Calculated properties

When an additional cobalt atom in the amorphous InGaZnO<sub>4</sub> matrix (charge state q = +3, electron chemical potential at midgap, average over the cells' most stable sites) is calculated with DD-PBE0 on r2SCAN geometries (remark: not checked against measurements; a learned potential made the glass), the dissolution energy with respect to a free Co atom is -6.09 eV.
When an Ru atom added to borophosphosilicate glass (3 B : 2 P : 14 Si) (charge state q = +1, electron chemical potential at midgap, average over the cells' most stable sites) is calculated with DFT (r2SCAN) (remark: not checked against measurements; the glass is a bond-switching model), the E<sub>sol</sub> (ref. bulk Ru) is 3.98 eV and the dissolution energy with respect to a free Ru atom is -2.29 eV.
We ran DFT (r2SCAN) on iron substituting for ruthenium in ruthenium aluminide in Pm-3m (remark: not checked against measurements) and found that its solution energy of Fe relative to bulk Fe and bulk Ru is 0.43 eV.
When Sn on Si's site in NiSi in Pnma (rich limits set by the pure elements or spontaneous vacancies, ignoring other compounds) is calculated with RPBE on r2SCAN geometries (remark: not checked against measurements), the E<sub>sol</sub>(Sn), Ni-rich, μ_Sn = E<sub>bulk</sub>(Sn) is 0.32 eV and the E<sub>sol</sub>(Sn), Si-rich, μ_Sn = E<sub>bulk</sub>(Sn) is 1.25 eV.
We ran RPBE on r2SCAN geometries on molybdenum substituting for zirconium in zirconium mononitride in Fm-3m (rich limits from the elemental reference phases or the onset of spontaneous vacancy formation, neglecting secondary compound phases) (remark: not checked against measurements) and found that its E<sub>sol</sub>(Mo), Zr-rich, μ_Mo = E<sub>bulk</sub>(Mo) is 2.61 eV and its E<sub>sol</sub>(Mo), N-rich, μ_Mo = E<sub>bulk</sub>(Mo) is 0.64 eV.
We ran rev-vdW-DF2 on r2SCAN+rVV10 geometries on one Ne atom in BPSG dielectric containing three boron and two phosphorus atoms per 14 silicon atoms (represented by Si<sub>28</sub>B<sub>6</sub>P<sub>4</sub>O<sub>75</sub>) (most favorable site in one cell, center to nearest glass atom 2.92 Å before insertion, shortest contact after insertion 2.93 Å for Ne–O) (remark: not checked against measurements; the glass is a bond-switching model) and found that its gas insertion energy E<sub>ins</sub> (w.r.t. the free gas, negative for binding) is -0.11 eV.
When one HF molecule in porous organosilicate glass (SiCOH) with a CH3:Si ratio of 2:3 (Si<sub>27</sub>C<sub>18</sub>O<sub>45</sub>H<sub>54</sub> model) (most favorable site in one cell, center to nearest glass atom 2.62 Å before insertion, shortest contact after insertion 1.66 Å for H–O) is calculated with rev-vdW-DF2 on r2SCAN+rVV10 geometries (remark: not checked against measurements; the glass is a bond-switching model), the gas insertion energy E<sub>ins</sub> (w.r.t. the free gas, negative for binding) is -0.48 eV.
We ran PBE0-D3(BJ) on r2SCAN+rVV10 geometries on one CO molecule in a-SiO<sub>2</sub> after densification (most stable site in a single supercell, center 2.99 Å from the nearest unperturbed host atom, shortest guest–host distance d(O–O) = 2.91 Å) (remark: not checked against measurements; the glass is a bond-switching model) and found that its gas insertion energy E<sub>ins</sub> (w.r.t. the free gas, negative for binding) is -0.30 eV.
We ran PBEsol on r2SCAN geometries on a single Rb impurity in carbon-doped silicon oxide (SiCOH) with 25% CH<sub>2</sub> bridging (charge state q = +1, electron chemical potential at midgap, average over the cells' most stable sites) (remark: not checked against measurements; the glass is a bond-switching model) and found that its E<sub>sol</sub> (ref. bulk Rb) is -1.44 eV and its dissolution energy with respect to a free Rb atom is -2.27 eV.
When Li_i in a-SiN:H ([H] = 20 at.%) (charge state q = +1, electron chemical potential at midgap, average over the cells' most stable sites) is calculated with DD-PBE0 on r2SCAN geometries (remark: not checked against measurements; the glass is a bond-switching model; the glass settled further in some cells), the dissolution energy with respect to a free Li atom is -2.90 eV.
When W on Si's site in MoSi2 in I4/mmm is calculated with DFT (r2SCAN) (remark: not checked against measurements; may not be converged with the cell's size), the solution energy of W relative to bulk W and bulk Si is 3.72 eV.
We ran r2SCAN+rVV10 on r2SCAN geometries on an additional lanthanum atom in the amorphous AlN matrix (charge state q = +2, electron chemical potential at midgap, average over the cells' most stable sites) (remark: not checked against measurements; a learned potential made the glass; charge or spin leaves the guest in some cells; an electronic state is unsure; the glass settled further in some cells) and found that its E<sub>sol</sub> (ref. bulk La) is -0.21 eV and its dissolution energy with respect to a free La atom is -4.42 eV.
When one CO2 molecule in hydrogenated amorphous carbon (a-C:H) with 36% H (modelled as C96H54) (at one cell's lowest site, centred 2.69 Å from the nearest atom of the undisturbed glass, closest contact O to H 2.46 Å) is calculated with rev-vdW-DF2 on r2SCAN+rVV10 geometries (remark: not checked against measurements; the glass is a bond-switching model; for the intact gas, which may also react with the glass), the gas insertion energy E<sub>ins</sub> (w.r.t. the free gas, negative for binding) is -0.41 eV.
We ran RPBE on r2SCAN geometries on copper substituting for nitrogen in tungsten mononitride in Pm-3m (remark: not checked against measurements) and found that its E<sub>sol</sub>(Cu) vs. bulk Cu and N<sub>2</sub> is 2.93 eV.
We ran r2SCAN+rVV10 on one H2O molecule in Al<sub>2</sub>O<sub>3</sub> glass (most favorable site in one cell, center to nearest glass atom 1.75 Å before insertion, shortest contact after insertion 1.36 Å for H–O) (remark: not checked against measurements; a learned potential made the glass; bonds of the glass change; for the intact gas, which may also react with the glass) and found that its gas insertion energy E<sub>ins</sub> (w.r.t. the free gas, negative for binding) is -0.08 eV and its vibrational zero-point contribution to the solution energy E<sub>sol</sub> is 0.10 eV.
We ran RPBE on r2SCAN geometries on lithium in an interstitial position in dititanium nitride in P4<sub>2</sub>/mnm (remark: not checked against measurements) and found that its dissolution energy of Li, referenced to bulk Li is 3.48 eV.
When one HF molecule in amorphous SiBCN with 8 at.% H (Si<sub>28</sub>B<sub>24</sub>N<sub>54</sub>C<sub>8</sub>H<sub>10</sub> model) (most favorable site in one cell, center to nearest glass atom 2.58 Å before insertion, shortest contact after insertion 1.60 Å for H–N) is calculated with rev-vdW-DF2 on r2SCAN+rVV10 geometries (remark: not checked against measurements; the glass is a bond-switching model; for the intact gas, which may also react with the glass), the gas insertion energy E<sub>ins</sub> (w.r.t. the free gas, negative for binding) is -0.81 eV.
When one Ar atom in H<sub>12</sub>Si<sub>108</sub> model of a-Si:H with 10% H (most favorable site in one cell, center to nearest glass atom 2.48 Å before insertion, shortest contact after insertion 2.63 Å for Ar–H) is calculated with r2SCAN+rVV10 (remark: not checked against measurements; a learned potential made the glass), the gas insertion energy E<sub>ins</sub> (w.r.t. the free gas, negative for binding) is -0.14 eV and the vibrational zero-point contribution to the solution energy E<sub>sol</sub> is 0.01 eV.
When interstitial Bi in a-SiCN:H with 39 at.% H (charge state q = +2, electron chemical potential at midgap, average over the cells' most stable sites) is calculated with HSE06 on r2SCAN geometries (remark: not checked against measurements; the glass is a bond-switching model; the glass settled further in some cells), the dissolution energy with respect to a free Bi atom is 2.05 eV.
When one He atom in amorphous Nb2O5 (at one cell's lowest site, centred 2.78 Å from the nearest atom of the undisturbed glass, closest contact He to O 2.81 Å) is calculated with rev-vdW-DF2 on r2SCAN+rVV10 geometries (remark: not checked against measurements; a learned potential made the glass), the gas insertion energy E<sub>ins</sub> (w.r.t. the free gas, negative for binding) is -0.02 eV.
When Mo on Si's site in Ti5Si3 in P63/mcm is calculated with optB86b-vdW on r2SCAN geometries (remark: not checked against measurements), the solution energy of Mo relative to bulk Mo and bulk Si is 2.99 eV.
We ran rev-vdW-DF2 on r2SCAN+rVV10 geometries on one Ne atom in H-free a-SiO_xC_y with 9 at.% C (cell composition Si<sub>42</sub>C<sub>10</sub>O<sub>64</sub>) (most favorable site in one cell, center to nearest glass atom 3.03 Å before insertion, shortest contact after insertion 3.04 Å for Ne–O) (remark: not checked against measurements; the glass is a bond-switching model) and found that its gas insertion energy E<sub>ins</sub> (w.r.t. the free gas, negative for binding) is -0.09 eV.
When interstitial Pb in a-SiCN:H with 39 at.% H (charge state q = +2, electron chemical potential at midgap, average over the cells' most stable sites) is calculated with PBEsol on r2SCAN geometries (remark: not checked against measurements; the glass is a bond-switching model; the glass settled further in some cells), the E<sub>sol</sub> (ref. bulk Pb) is 3.17 eV and the dissolution energy with respect to a free Pb atom is -0.18 eV.
When iridium substituting for aluminum in scandium trialuminide in Pm-3m is calculated with optB86b-vdW on r2SCAN geometries (remark: not checked against measurements), the solution energy of Ir relative to bulk Ir and bulk Al is -1.19 eV.
When one HF molecule in P-doped amorphous SiO2 (PSG) with eight Si atoms for every P atom (simulation cell Si<sub>32</sub>P<sub>4</sub>O<sub>74</sub>) (most favorable site in one cell, center to nearest glass atom 2.35 Å before insertion, shortest contact after insertion 1.47 Å for H–O) is calculated with r2SCAN on r2SCAN+rVV10 geometries (remark: not checked against measurements; the glass is a bond-switching model), the gas insertion energy E<sub>ins</sub> (w.r.t. the free gas, negative for binding) is -0.65 eV.
When one NO molecule in OSG network (SiCOH) of composition Si<sub>32</sub>C<sub>16</sub>O<sub>48</sub>H<sub>32</sub> whose bridging units are 25% CH<sub>2</sub> (most favorable site in one cell, center to nearest glass atom 2.59 Å before insertion, shortest contact after insertion 2.57 Å for O–H) is calculated with PBE0-D3(BJ) on r2SCAN+rVV10 geometries (remark: not checked against measurements; the glass is a bond-switching model; the search can miss sites where the gas takes an electron or reacts; a lower site may be missing), the gas insertion energy E<sub>ins</sub> (w.r.t. the free gas, negative for binding) is -0.28 eV.
We ran HSE06 on r2SCAN geometries on an additional zinc atom in the amorphous CaMgSi<sub>2</sub>O<sub>6</sub> matrix (charge state q = +2, electron chemical potential at midgap, average over the cells' most stable sites) (remark: not checked against measurements; a learned potential made the glass) and found that its dissolution energy with respect to a free Zn atom is -1.60 eV.
We ran DFT (r2SCAN) on an extra Co atom in fluorosilicate glass (SiOF) with 7% F (charge +2, Fermi level at mid-gap, mean over cells' lowest sites) (remark: not checked against measurements; the glass is a bond-switching model) and found that its E<sub>sol</sub> (ref. bulk Co) is 4.11 eV and its dissolution energy with respect to a free Co atom is -0.51 eV.
When copper substituting for nitrogen in Nb<sub>4</sub>N<sub>3</sub> in I4/mmm (energetically preferred inequivalent site, rich-limit μ set by the bulk elements or by vacancies forming spontaneously, secondary compounds excluded) is calculated with PBEsol on r2SCAN geometries (remark: not checked against measurements), the E<sub>sol</sub>(Cu), Nb-rich, μ_Cu = E<sub>bulk</sub>(Cu) is 3.21 eV and the E<sub>sol</sub>(Cu), N-rich, μ_Cu = E<sub>bulk</sub>(Cu) is 5.92 eV.
When an additional niobium atom in the amorphous Ta<sub>2</sub>N matrix (relaxed from the largest voids, site-averaged) is calculated with DFT (r2SCAN) (remark: not checked against measurements; a learned potential made the glass; the glass settled further at some sites), the E<sub>sol</sub> (ref. bulk Nb) is -0.25 eV.
When bromine in an interstitial position in titanium disilicide in Fddd (lowest-energy site, Br kicks out Si and occupies its site, Br coordinated by 5 Ti and 10 Si, host Si displaced off-lattice, Br referenced to gas-phase Br<sub>2</sub>) is calculated with PBEsol on rescaled r2SCAN geometries (remark: not checked against measurements), the solution energy without ZPE correction is 3.86 eV and the dissolution energy with r2SCAN zero-point correction is 3.88 eV.
When one He atom in Si<sub>3</sub>N<sub>4</sub> glass (most favorable site in one cell, center to nearest glass atom 2.45 Å before insertion, shortest contact after insertion 2.49 Å for He–N) is calculated with r2SCAN on r2SCAN+rVV10 geometries (remark: not checked against measurements; a learned potential made the glass), the gas insertion energy E<sub>ins</sub> (w.r.t. the free gas, negative for binding) is 0.25 eV.